Relaxed structures from a DFT study of interstitial O near the interface of Al2O3 on Si(001)

They can include metastable forms and reference structures, such as a clean host or a free molecule. Learned potentials proposed many of the starting structures, and made any amorphous part.

A periodic cell (Al54H4O94Si104, charge -1, net moment 1 μB), relaxed in r2SCAN:
256
Lattice="10.8885 0 0 0 10.8885 0 0.0498 0.3116 31.9149" pbc="T T T"
O 9.652 1.647 0.026
Si 2.449 2.348 0.04
O 3.995 7.021 0.197
H 1.143 4.552 0.269
O 3.368 3.614 0.438
Si 5.997 10.367 0.468
Si 8.281 2.578 0.577
Si 0.028 5.469 0.594
Si 5.193 5.96 0.566
Si 7.728 8.727 0.672
Si 10.606 0.401 0.76
Si 2.967 8.127 0.825
Si 6.801 1.293 1.84
Si 4.117 4.287 1.79
Si 9.455 4.195 1.892
Si 1.29 6.935 1.943
Si 6.802 6.999 1.913
Si 9.445 9.652 1.929
Si 1.355 1.51 1.955
Si 4.259 9.659 1.964
Si 5.427 2.797 3.11
Si 2.795 0.127 3.225
Si 2.668 5.511 3.24
Si 8.133 5.578 3.233
Si 10.864 2.896 3.285
Si 10.872 8.323 3.268
Si 8.154 0.119 3.358
Si 5.483 8.275 3.385
Si 6.762 4.182 4.548
Si 4.103 1.509 4.601
Si 4.051 6.885 4.619
Si 9.506 6.938 4.619
Si 1.383 9.677 4.595
Si 9.541 1.501 4.654
Si 1.348 4.212 4.667
Si 6.83 9.631 4.732
Si 0.029 0.136 5.975
Si 5.441 0.145 6.001
Si 2.728 2.837 5.982
Si 8.146 2.869 5.96
Si 5.431 5.538 5.954
Si 10.879 5.593 5.992
Si 2.714 8.282 5.96
Si 8.191 8.27 6.043
Si 4.084 4.204 7.337
Si 9.514 4.22 7.34
Si 6.794 6.896 7.348
Si 4.074 9.641 7.337
Si 9.568 9.662 7.349
Si 1.372 1.48 7.36
Si 6.815 1.503 7.358
Si 1.365 6.948 7.356
Si 2.721 0.104 8.706
Si 8.199 0.134 8.695
Si 10.879 2.848 8.693
Si 5.447 2.868 8.696
Si 2.739 5.573 8.69
Si 8.171 5.57 8.712
Si 0.023 8.315 8.71
Si 5.445 8.283 8.693
Si 4.091 1.484 10.031
Si 1.363 4.215 10.039
Si 9.533 6.968 10.05
Si 6.835 9.646 10.041
Si 9.539 1.489 10.098
Si 6.817 4.209 10.073
Si 4.101 6.918 10.077
Si 1.363 9.655 10.105
Si 5.496 0.16 11.36
Si 2.712 2.824 11.372
Si 8.148 2.84 11.443
Si 5.51 5.596 11.441
Si 10.901 5.605 11.369
Si 2.73 8.271 11.424
Si 8.183 8.304 11.435
Si 10.892 0.126 11.478
Si 4.13 4.155 12.684
Si 9.511 4.28 12.711
Si 4.159 9.667 12.67
Si 1.381 1.505 12.814
Si 6.805 1.463 12.839
Si 1.35 6.917 12.792
Si 6.88 6.95 12.857
Si 9.494 9.664 12.857
Si 2.797 5.5 14
Si 10.825 2.933 14.05
Si 5.508 8.41 14.098
Si 2.833 10.971 14.053
Si 5.42 2.843 14.155
Si 8.25 5.562 14.229
Si 10.853 8.262 14.173
Si 8.129 11.025 14.281
Si 4.126 6.959 15.252
Si 1.426 4.174 15.37
Si 1.416 9.661 15.375
Si 9.483 1.653 15.523
Si 6.796 4.182 15.525
Si 4.084 1.449 15.552
Si 9.578 6.927 15.701
Si 6.748 9.664 15.725
Si 0.443 0.596 16.426
Si 2.15 2.265 16.566
Si 5.663 5.893 16.638
Si 2.658 8.125 16.617
Si 0.509 5.793 16.765
Si 7.934 2.732 17.028
Si 7.95 8.083 17.047
Si 5.583 0.421 17.092
O 1.564 7.004 17.197
O 6.829 6.878 17.32
O 6.958 1.378 17.517
H 4.849 5.357 17.747
O 3.596 8.719 17.783
H 0.129 0.303 17.855
O 2.234 2.348 18.237
O 0.43 5.027 18.221
O 8.491 8.742 18.423
O 8.25 3.37 18.459
O 5.189 0.376 18.738
Al 1.131 3.629 19.233
Al 1.649 0.864 19.297
O 1.549 10.039 19.284
Al 7.032 0.905 19.403
Al 3.757 8.301 19.448
O 2.577 4.7 19.522
O 8.796 0.629 19.61
O 5.463 7.667 19.576
O 0.374 2.069 19.678
Al 1.206 6.063 19.716
O 5.522 4.712 19.806
O 7.964 5.664 19.849
Al 8.656 9.661 19.943
Al 6.304 6.215 19.984
O 2.281 7.492 20.001
Al 7.6 3.819 20.12
O 10.726 7.21 20.09
O 6.595 2.303 20.329
Al 0.894 8.791 20.349
O 6.91 10.196 20.338
Al 4.467 0.208 20.425
O 2.921 1.051 20.534
Al 3.974 4.457 20.517
Al 9.854 1.634 20.617
O 0.408 4.672 20.605
Al 9.14 6.692 20.698
O 4.308 9.404 20.731
O 10.204 9.64 20.789
Al 6.054 8.72 21.003
O 9.077 3.168 21.133
O 8.103 8.155 21.11
O 4.181 3.075 21.581
O 6.118 6.679 21.755
O 3.457 5.537 21.94
O 5.218 0.765 21.951
O 10.656 0.954 22.036
Al 2.932 1.894 22.095
Al 5.868 2.535 22.067
O 6.948 4.092 22.053
Al 10.443 4.491 22.115
O 1.413 9.237 22.106
O 9.107 5.724 22.21
O 1.622 3.091 22.4
Al 10.677 10.05 22.503
Al 4.676 6.507 22.738
O 6.262 9.182 22.782
O 7.359 1.721 22.936
Al 2.206 4.685 22.884
Al 8.244 8.497 22.922
Al 6.685 10.976 22.938
Al 8.359 3.145 22.951
O 0.748 5.632 23.034
Al 7.258 5.597 23.091
O 10.032 8.312 23.186
O 8.432 10.296 23.178
O 4.002 8.008 23.261
O 2.287 0.908 23.4
O 10.116 3.207 23.393
Al 2.442 8.812 23.425
Al 0.506 1.865 23.451
O 7.685 7.155 23.934
O 5.215 2.764 23.957
O 5.517 5.599 23.972
Al 0.054 6.998 23.966
O 10.865 10.801 24.246
O 8.003 4.36 24.299
Al 4.995 9.213 24.293
O 3.006 4.266 24.385
O 5.695 10.885 24.521
O 1.492 7.864 24.58
Al 4.764 4.26 24.729
O 3.201 9.755 24.8
Al 9.207 10.566 24.787
Al 5.032 1.487 25.127
Al 2.092 0.468 25.174
O 1.028 2.119 25.245
O 10.328 6.109 25.372
O 8.486 9.117 25.529
Al 8.936 5.028 25.604
Al 7.419 7.676 25.62
O 5.721 8.273 25.617
Al 2.299 3.243 25.698
O 3.403 1.714 25.833
O 8.564 0.737 26.037
Al 2.077 8.469 26.195
O 7.78 6.086 26.413
O 5.93 2.142 26.505
O 4.444 4.334 26.517
O 1.879 4.784 26.628
O 1.53 10.236 26.583
O 3.507 7.4 26.751
O 9.929 4.204 26.87
Al 0.33 5.678 26.971
Al 7.391 1.436 27.1
Al 3.372 5.683 27.141
O 0.886 7.457 27.151
Al 8.241 9.783 27.2
Al 5.2 8.071 27.369
O 7.343 8.284 27.57
Al 4.781 2.891 27.744
O 9.92 9.771 27.662
Al 9.755 2.93 28.055
Al 7.672 6.606 28.13
Al 0.589 10.737 28.056
O 7.164 10.889 28.09
O 8.024 2.643 28.178
O 5.743 6.562 28.236
Al 10.63 8.23 28.246
O 4.781 9.383 28.36
O 2.979 2.958 28.45
O 9.525 6.92 28.486
O 10.72 1.507 28.555
O 4.824 1.299 28.682
O 0.598 5.217 28.775
O 5.675 3.861 28.97
O 3.359 5.464 28.954
O 2.073 0.308 29.099
Al 5.663 10.665 29.052
Al 2.025 4.281 29.207
O 8.02 5.273 29.273
O 0.648 9.234 29.309
Al 3.272 1.485 29.431
Al 5.086 5.48 29.447
Al 7.36 3.671 29.517
Al 9.846 5.463 29.63
O 9.87 3.562 29.731
Al 10.794 2.15 30.339
Al 1.547 10.163 30.423
O 1.466 3.151 30.639
O 5.844 10.757 30.783
O 5.672 5.706 31.035
O 0.414 0.489 31.13
O 10.213 6.226 31.147
O 3.361 1.55 31.179
O 7.506 3.185 31.154
H 8.207 8.633 31.212
O 2.394 9.3 31.55

A periodic cell (Al54H4O94Si104, charge -2), relaxed in r2SCAN:
256
Lattice="10.8885 0 0 0 10.8885 0 0.0498 0.3116 31.9149" pbc="T T T"
O 1.512 4.182 0.1
O 4.027 7.003 0.165
Si 8.338 2.557 0.543
Si 6.002 10.374 0.511
Si 0.281 5.24 0.562
Si 5.144 5.869 0.569
Si 10.687 0.455 0.698
Si 2.585 3.059 0.65
Si 7.741 8.716 0.653
Si 3.012 8.128 0.797
Si 6.887 1.277 1.856
Si 9.564 4.123 1.872
Si 4.152 4.215 1.939
Si 1.39 6.856 1.906
Si 6.819 6.935 1.877
Si 9.519 9.659 1.869
Si 1.425 1.506 1.991
Si 4.299 9.617 2.002
Si 2.85 0.104 3.244
Si 5.54 2.762 3.172
Si 8.225 5.551 3.179
Si 0.036 8.265 3.194
Si 0.008 2.83 3.335
Si 2.744 5.529 3.319
Si 8.237 0.08 3.353
Si 5.543 8.223 3.39
Si 4.165 1.481 4.622
Si 6.875 4.165 4.557
Si 9.564 6.916 4.592
Si 1.427 9.623 4.567
Si 9.582 1.453 4.699
Si 1.392 4.185 4.681
Si 4.123 6.878 4.679
Si 6.893 9.599 4.72
Si 0.086 0.083 5.972
Si 5.499 0.115 5.999
Si 2.786 2.811 5.984
Si 8.211 2.841 5.987
Si 5.513 5.508 5.959
Si 0.034 5.581 5.986
Si 8.254 8.236 6.027
Si 2.761 8.27 5.973
Si 4.145 4.179 7.333
Si 9.575 4.203 7.349
Si 4.123 9.628 7.344
Si 9.619 9.627 7.349
Si 1.427 1.447 7.352
Si 6.861 1.478 7.365
Si 1.41 6.927 7.357
Si 6.86 6.874 7.35
Si 2.773 0.09 8.709
Si 8.252 0.11 8.686
Si 0.049 2.818 8.684
Si 5.489 2.839 8.699
Si 2.794 5.552 8.676
Si 8.226 5.551 8.715
Si 0.069 8.287 8.713
Si 5.495 8.258 8.682
Si 4.133 1.467 10.042
Si 1.418 4.192 10.031
Si 6.881 9.626 10.034
Si 9.585 1.47 10.091
Si 6.86 4.19 10.068
Si 4.147 6.9 10.069
Si 9.578 6.949 10.056
Si 1.407 9.638 10.101
Si 5.541 0.139 11.354
Si 2.754 2.808 11.376
Si 8.188 2.82 11.431
Si 0.062 5.583 11.358
Si 5.551 5.579 11.433
Si 2.773 8.252 11.412
Si 8.222 8.287 11.43
Si 0.046 0.114 11.471
Si 4.17 4.144 12.683
Si 9.549 4.265 12.697
Si 4.197 9.65 12.664
Si 6.841 1.449 12.833
Si 1.415 1.494 12.815
Si 1.391 6.902 12.782
Si 9.528 9.655 12.847
Si 6.916 6.936 12.852
Si 10.852 2.92 14.039
Si 2.832 5.489 13.991
Si 2.871 10.962 14.038
Si 10.888 8.25 14.149
Si 5.54 8.392 14.089
Si 5.459 2.828 14.15
Si 8.289 5.549 14.211
Si 8.16 11.016 14.274
Si 4.159 6.944 15.251
Si 1.448 4.17 15.355
Si 1.451 9.647 15.351
Si 4.103 1.448 15.546
Si 9.509 1.645 15.52
Si 6.84 4.171 15.514
Si 9.604 6.927 15.679
Si 6.769 9.661 15.715
Si 0.479 0.585 16.396
Si 2.162 2.264 16.547
Si 5.705 5.88 16.624
Si 2.68 8.114 16.598
Si 0.528 5.794 16.739
Si 7.96 2.72 17.028
Si 7.973 8.081 17.027
Si 5.595 0.418 17.079
O 1.588 6.997 17.185
O 6.858 6.874 17.316
O 6.968 1.376 17.519
H 4.912 5.327 17.741
H 0.166 0.296 17.831
O 3.59 8.72 17.781
O 2.201 2.357 18.225
O 0.421 5.038 18.202
O 8.509 8.738 18.409
O 8.278 3.35 18.468
O 5.189 0.381 18.734
Al 1.078 3.628 19.219
Al 1.619 0.857 19.259
O 1.53 10.028 19.29
Al 7.016 0.9 19.398
Al 3.73 8.29 19.44
O 8.78 0.625 19.612
O 2.514 4.685 19.57
O 5.439 7.648 19.573
O 0.352 2.058 19.682
Al 1.168 6.055 19.723
O 5.428 4.715 19.832
O 7.928 5.632 19.858
Al 8.647 9.65 19.928
Al 6.263 6.184 19.986
O 2.259 7.48 20.01
Al 7.633 3.791 20.128
O 10.7 7.215 20.097
O 6.584 2.31 20.319
O 6.908 10.178 20.325
Al 4.434 0.213 20.409
Al 0.868 8.79 20.355
O 2.885 1.051 20.516
Al 9.839 1.615 20.628
Al 3.906 4.442 20.564
O 0.308 4.677 20.575
Al 9.123 6.657 20.7
O 4.288 9.405 20.71
O 10.181 9.649 20.795
Al 6.034 8.713 20.974
O 8.09 8.129 21.097
O 9.072 3.149 21.161
O 4.129 3.046 21.611
O 6.099 6.663 21.752
O 5.224 0.749 21.919
O 3.411 5.503 22.008
O 10.623 0.959 22.058
Al 2.825 1.901 22.071
Al 5.846 2.524 22.056
O 6.932 4.082 22.052
Al 10.443 4.455 22.133
O 1.376 9.235 22.112
O 9.093 5.707 22.227
O 1.546 3.119 22.411
Al 10.639 10.06 22.512
Al 4.65 6.505 22.725
O 6.24 9.159 22.752
O 7.351 1.704 22.921
Al 8.208 8.48 22.903
Al 6.675 10.957 22.899
Al 8.327 3.143 22.971
Al 2.184 4.656 22.995
O 0.731 5.621 23.047
Al 7.224 5.598 23.085
O 3.978 8.005 23.243
O 9.999 8.322 23.178
O 8.394 10.27 23.194
O 2.195 0.907 23.372
O 10.074 3.197 23.445
Al 2.418 8.801 23.413
Al 0.455 1.845 23.521
O 5.254 2.771 23.947
Al 10.91 7.008 23.93
O 7.654 7.156 23.948
O 5.488 5.608 23.957
O 7.94 4.369 24.316
Al 4.97 9.208 24.273
O 10.789 10.83 24.264
O 2.981 4.189 24.482
O 5.708 10.861 24.487
O 1.466 7.857 24.569
Al 4.758 4.254 24.706
O 3.175 9.761 24.761
Al 9.145 10.544 24.811
Al 5.06 1.465 25.08
Al 2.112 0.466 25.157
O 1.049 2.106 25.32
O 10.259 6.142 25.325
Al 8.871 5.061 25.604
Al 7.378 7.7 25.63
O 5.681 8.296 25.623
O 8.468 9.106 25.591
O 3.444 1.605 25.72
Al 2.361 3.15 25.91
O 8.464 0.689 26.078
Al 2.016 8.503 26.192
O 5.877 2.113 26.517
O 4.56 4.45 26.477
O 7.776 6.151 26.476
O 1.501 10.256 26.567
O 1.881 4.902 26.67
O 9.904 4.213 26.797
O 3.466 7.497 26.77
Al 0.29 5.762 26.867
Al 7.342 1.458 27.14
Al 3.455 5.77 27.073
O 0.758 7.536 27.096
Al 8.162 9.852 27.25
Al 5.196 8.192 27.415
O 7.226 8.364 27.607
Al 4.795 2.954 27.695
O 9.846 9.82 27.728
O 2.899 2.995 27.835
Al 9.706 2.963 28.001
Al 0.556 10.77 28.033
O 7.972 2.719 28.137
Al 7.622 6.697 28.198
O 7.046 10.967 28.173
O 5.675 6.644 28.29
Al 10.569 8.286 28.275
O 4.7 9.513 28.37
O 10.599 1.479 28.451
O 0.458 5.365 28.646
Al 1.888 4.351 28.738
O 9.399 7.089 28.675
O 4.614 1.511 28.85
O 5.673 3.907 28.934
O 3.334 5.415 28.858
O 2.089 0.402 29.1
Al 5.475 10.842 29.115
Al 2.929 1.895 29.349
O 7.988 5.326 29.307
O 0.711 9.267 29.25
Al 5.025 5.487 29.433
Al 7.356 3.714 29.524
Al 9.822 5.508 29.635
O 9.835 3.588 29.674
O 1.511 2.975 29.834
Al 10.843 2.169 30.192
Al 1.611 10.18 30.372
O 5.676 10.916 30.862
O 5.581 5.574 31.044
O 0.505 0.532 31.081
O 3.471 2.546 31.211
O 7.5 3.172 31.15
O 10.429 6.057 31.171
H 8.188 8.644 31.175
H 4.401 2.362 31.421
O 2.475 9.35 31.525
O 9.761 1.977 31.853

A periodic cell (Al54H4O94Si104), relaxed in r2SCAN:
256
Lattice="10.8885 0 0 0 10.8885 0 0.0498 0.3116 31.9149" pbc="T T T"
O 9.653 1.648 0.023
Si 2.451 2.349 0.021
O 3.992 7.021 0.193
H 1.149 4.558 0.259
O 3.368 3.614 0.43
Si 5.998 10.368 0.454
Si 8.283 2.578 0.563
Si 0.029 5.47 0.58
Si 5.193 5.961 0.553
Si 10.607 0.401 0.745
Si 7.729 8.726 0.654
Si 2.965 8.129 0.815
Si 6.8 1.294 1.825
Si 4.117 4.287 1.775
Si 1.357 1.511 1.939
Si 9.458 4.194 1.878
Si 1.288 6.936 1.931
Si 6.804 7.001 1.898
Si 4.26 9.661 1.95
Si 9.443 9.651 1.912
Si 5.428 2.795 3.096
Si 2.793 0.128 3.21
Si 2.666 5.512 3.226
Si 8.134 5.578 3.216
Si 8.152 0.117 3.342
Si 10.866 2.894 3.27
Si 10.869 8.324 3.254
Si 5.484 8.277 3.37
Si 6.763 4.182 4.531
Si 4.102 1.508 4.585
Si 9.539 1.5 4.635
Si 4.051 6.885 4.601
Si 9.505 6.938 4.603
Si 1.382 9.677 4.578
Si 1.348 4.211 4.651
Si 6.829 9.63 4.716
Si 8.145 2.868 5.948
Si 5.43 5.538 5.941
Si 2.713 8.281 5.948
Si 0.027 0.134 5.964
Si 5.44 0.144 5.99
Si 2.726 2.837 5.972
Si 10.878 5.59 5.981
Si 8.189 8.27 6.032
Si 1.37 1.479 7.347
Si 6.814 1.502 7.345
Si 4.084 4.205 7.325
Si 9.512 4.218 7.327
Si 1.363 6.946 7.343
Si 6.792 6.896 7.337
Si 4.072 9.64 7.325
Si 9.566 9.661 7.339
Si 2.718 0.103 8.702
Si 8.196 0.132 8.692
Si 10.876 2.846 8.69
Si 5.446 2.869 8.693
Si 2.738 5.572 8.687
Si 8.168 5.566 8.708
Si 0.02 8.314 8.707
Si 5.441 8.283 8.69
Si 4.089 1.484 10.025
Si 1.361 4.214 10.034
Si 9.531 6.963 10.045
Si 6.83 9.647 10.038
Si 9.535 1.486 10.095
Si 6.815 4.208 10.073
Si 4.099 6.918 10.075
Si 1.362 9.652 10.101
Si 5.49 0.159 11.367
Si 2.712 2.825 11.377
Si 5.506 5.593 11.448
Si 10.897 5.601 11.376
Si 2.728 8.271 11.432
Si 8.181 8.303 11.439
Si 10.887 0.121 11.482
Si 8.146 2.839 11.45
Si 4.127 4.154 12.692
Si 9.512 4.275 12.72
Si 4.153 9.668 12.68
Si 1.378 1.502 12.813
Si 6.801 1.461 12.845
Si 1.347 6.914 12.796
Si 6.877 6.95 12.861
Si 9.491 9.66 12.861
Si 2.794 5.498 14.017
Si 10.824 2.927 14.068
Si 5.505 8.41 14.111
Si 2.826 10.972 14.07
Si 5.416 2.842 14.167
Si 8.247 5.558 14.242
Si 10.849 8.259 14.186
Si 8.126 11.019 14.291
Si 4.122 6.96 15.263
Si 1.423 4.171 15.386
Si 1.406 9.664 15.388
Si 9.479 1.647 15.533
Si 6.791 4.181 15.536
Si 4.08 1.449 15.566
Si 9.574 6.923 15.711
Si 6.745 9.664 15.738
Si 0.431 0.592 16.448
Si 2.148 2.261 16.592
Si 2.654 8.128 16.63
Si 5.656 5.89 16.651
Si 0.503 5.789 16.783
Si 7.929 2.729 17.044
Si 5.578 0.42 17.113
Si 7.949 8.082 17.058
O 1.558 7.005 17.188
O 6.828 6.876 17.309
O 6.955 1.376 17.522
H 4.842 5.353 17.758
O 3.6 8.716 17.787
H 0.11 0.295 17.87
O 0.429 5.022 18.231
O 2.24 2.341 18.254
O 8.495 8.742 18.425
O 8.252 3.375 18.464
O 5.18 0.375 18.747
Al 1.65 0.861 19.326
Al 1.127 3.629 19.255
O 1.548 10.038 19.276
Al 7.033 0.902 19.423
O 2.573 4.697 19.531
Al 3.767 8.293 19.455
O 8.796 0.628 19.614
O 5.473 7.666 19.568
O 0.369 2.066 19.676
Al 1.209 6.061 19.741
O 5.515 4.716 19.807
O 7.963 5.665 19.855
Al 6.303 6.213 19.998
O 2.285 7.491 19.998
Al 8.657 9.658 19.952
Al 7.605 3.82 20.136
O 10.729 7.207 20.097
O 6.595 2.307 20.332
O 6.909 10.188 20.334
Al 4.465 0.201 20.443
Al 0.897 8.792 20.352
Al 3.973 4.457 20.528
O 2.92 1.044 20.554
Al 9.854 1.632 20.626
O 0.404 4.669 20.616
Al 9.143 6.689 20.71
O 4.311 9.395 20.738
O 10.209 9.641 20.787
Al 6.06 8.71 21.012
O 9.079 3.166 21.14
O 8.107 8.154 21.114
O 4.181 3.072 21.584
O 6.112 6.691 21.757
O 3.455 5.537 21.947
O 5.226 0.762 21.955
O 10.669 0.953 22.032
Al 2.932 1.899 22.11
Al 5.869 2.535 22.075
O 6.948 4.095 22.054
Al 10.447 4.487 22.132
O 1.416 9.241 22.104
O 9.109 5.719 22.218
O 1.621 3.093 22.408
Al 10.677 10.05 22.503
Al 4.673 6.51 22.747
O 6.27 9.183 22.788
O 7.36 1.723 22.939
Al 2.207 4.686 22.897
Al 8.246 8.501 22.93
Al 6.691 10.977 22.946
Al 8.36 3.144 22.96
O 0.75 5.633 23.039
Al 7.26 5.596 23.101
O 10.035 8.315 23.185
O 8.44 10.301 23.171
O 4.003 8.014 23.263
O 2.293 0.908 23.411
O 10.117 3.199 23.403
Al 2.445 8.821 23.427
Al 0.505 1.852 23.466
O 7.689 7.154 23.936
O 5.214 2.765 23.955
O 5.52 5.599 23.973
Al 0.057 7.003 23.969
O 10.863 10.814 24.242
O 8.003 4.359 24.304
Al 4.997 9.215 24.298
O 3.009 4.266 24.394
O 5.702 10.886 24.526
O 1.494 7.871 24.579
Al 4.768 4.26 24.732
O 3.208 9.758 24.805
Al 9.207 10.572 24.785
Al 5.04 1.49 25.128
Al 2.108 0.472 25.186
O 1.035 2.116 25.258
O 10.329 6.114 25.373
O 8.483 9.122 25.522
Al 8.938 5.031 25.606
Al 7.421 7.678 25.621
O 5.723 8.272 25.617
Al 2.304 3.243 25.709
O 3.413 1.718 25.841
O 8.568 0.743 26.033
Al 2.08 8.471 26.196
O 7.78 6.087 26.413
O 5.938 2.151 26.501
O 4.448 4.339 26.518
O 1.882 4.785 26.637
O 1.534 10.237 26.582
O 3.509 7.403 26.749
O 9.933 4.209 26.87
Al 0.332 5.683 26.97
Al 7.396 1.44 27.095
Al 3.375 5.688 27.139
O 0.889 7.458 27.15
Al 8.242 9.786 27.194
Al 5.2 8.073 27.367
O 7.346 8.288 27.568
Al 4.784 2.893 27.737
O 9.922 9.773 27.653
Al 9.756 2.933 28.049
Al 0.587 10.739 28.048
Al 7.672 6.609 28.128
O 7.167 10.893 28.084
O 8.027 2.645 28.176
O 5.745 6.566 28.235
Al 10.63 8.232 28.239
O 2.98 2.958 28.444
O 4.779 9.383 28.36
O 10.721 1.509 28.55
O 9.525 6.923 28.484
O 4.827 1.301 28.675
O 0.597 5.222 28.777
O 5.676 3.861 28.968
O 3.361 5.467 28.952
Al 5.665 10.667 29.04
O 2.073 0.31 29.093
Al 2.026 4.286 29.191
O 8.02 5.276 29.273
O 0.645 9.235 29.306
Al 3.275 1.484 29.419
Al 5.088 5.48 29.439
Al 7.361 3.673 29.509
Al 9.845 5.466 29.623
O 9.87 3.563 29.729
Al 10.798 2.152 30.324
Al 1.549 10.163 30.411
O 1.468 3.153 30.633
O 5.847 10.759 30.774
O 5.674 5.706 31.03
O 0.415 0.491 31.122
O 7.502 3.186 31.149
O 10.205 6.23 31.145
O 3.365 1.548 31.171
H 8.209 8.629 31.198
O 2.387 9.31 31.553
